First-principles data

ordered Hf0.5Ti0.5Te2 (#10), Bi_Hf defect, 1/4 substitution
functional: HSEsol
density of states within about 0.4 eV of the Fermi level: 0.190 states/eV per atom

Sc2MoSi2 (100) (#127), 13.3-Å-thick slab
functional: MS1
remark: doubtful: it includes the strain energy of another functional's geometry
surface energy: 2.28 J/m2